Calculated properties

We ran r2SCAN+rVV10 on the reaction SiH2Cl* → SiH2* + Cl* (decomposition of an adsorbed fragment; the group's Cl moves to a surface Ge atom that is three or more bonds from its site, and its Si atom bonds to a surface Ge atom that is two bonds from its site) at the two atoms of one dimer (Ge-SiH2Cl and Ge-Cl) on otherwise clean Ge (001)-2×1 surface with −1.5% in-plane lattice strain (cell cross-section 2.48 nm² parallel to the surface) (remark: not checked against measurements; the reference surface relaxed to a lower form) and found that its reaction energy to the product at the most stable site found is -0.02 eV.
When the reaction Ir(C2H4)2(Cp)* → Ir(cyclo[CCHCHCHCH])(C2H4)2* + H* on Ir(211) precovered with 7.7 O per nm² (1.82 nm² of surface per periodic cell) is calculated with RPBE//rev-vdW-DF2, the activation energy from the adsorbed reactant is 1.32 eV.
We ran HSE06 hybrid DFT on Mg_Ga + H near the interface of amorphous HfO$_{2}$ on amorphous InGaZnO$_{4}$ (3.1 angstroms inside the InGaZnO$_{4}$ (amorphous) from interface 1) (remark: one site in one model; not checked against measurements) and found that its binding energy of H relative to a free H atom (positive if bound), charge state +1 before and after binding is 3.23 eV and its binding energy of H relative to a free H atom (positive if bound), charge state 0 before and after binding is 4.87 eV.
When Nb adatom on free-standing monolayer 2H-MoS$_{2}$ is calculated with dielectric-dependent range-separated hybrid r2SCAN (remark: the same atoms are lower as another defect; such values missed their lab check), the (1+/0) charge transition level above the VBM is 1.39 eV, the (1+/0) charge transition level below the CBM is 1.36 eV and the ε(+1/0) vs. vacuum is -5.27 eV.
When the gas-phase oxidative addition of SiH$_{2}$Cl$_{2}$ to Rh(Me-amd)(CO)$_{2}$ to give RhH(Me-amd)(SiHCl$_{2}$)(CO)$_{2}$ (Me-amd: N,N'-dimethylacetamidinate) is calculated with PBE0-D3(BJ)//ωB97X-D3(BJ) (remark: the same calculation in ωB97M-V missed its lab check on activation energies), the singlet TS enthalpy relative to isolated reactants (T = 298 K) is 26.7 kJ mol⁻¹.
When an O atom (bonded to 4 In at 2.15 to 2.22 Å) in amorphous In-Zn oxide (In:Zn = 2:1) (defect-free, quenched sample 7) is calculated with r2SCAN with semicore states (remark: such values missed their lab check; a learned potential made the glass; the sign means little, as η is near 1), the ¹⁷O quadrupole coupling C_Q (eQV_zz/h) is -1.20 MHz.
When a C atom (bonded to 3 H and N; one of 8 alike) of intact adsorbed Zr(NMe2)4 on clean MgO(100) (coverage 0.71 × 10¹⁴ cm⁻²) is calculated with r2SCAN+rVV10, the min. C-H bond distance is 1.09 Å, the longest C-H bond distance is 1.10 Å, the bond distance R(C–N) is 1.46 Å and the vertical distance above the highest heavy atom of the adsorbate-free surface is 3.2 Å.
We ran PBEsol at r2SCAN's lattice on S on Si's site in 4H-SiC (P63mc) (4H polytype, charge +2, C3v symmetry, local vibrational mode: the highest of 3, mostly of atoms other than the defect's S, in a phonon gap) (remark: its lab check passed, but had no case like this) and found that its harm. freq. is 700 cm⁻¹.